Calculations on the reaction Ir(C2H4)2Cp(g) + 49/2 O3(g) → Ir(s) + 9 CO2(g) + 49/2 O2(g) + 13/2 H2O(g) with optB88-vdW//rev-vdW-DF2 (remark: this method missed its lab check, putting depositions too far uphill) yield an electronic energy change of the reaction, ΔE of -85.75 eV, a ΔG at 200 °C with each gas at 1 bar of -95.24 eV, a ΔG at 300 °C with each gas at 1 bar of -97.32 eV and a ΔG at 400 °C with each gas at 1 bar of -99.35 eV. Calculations on MoOCl<sub>3</sub> adsorbed on the Mo(110) surface precovered with 5.3 × 10^14 O atoms/cm² (1.12 nm² cell) with RPBE//rev-vdW-DF2 (remark: the same calculation in rev-vdW-DF2 missed its lab check on clean surfaces; it may split as it lands) yield an adsorption energy, with more negative values meaning stronger binding of -2.03 eV.